Ga4IrRu3 (Im-3m) | PBEsol (remark: doubtful) | energy of mixing from IrGa and RuGa in the Pm-3m structure -30.36 meV/atom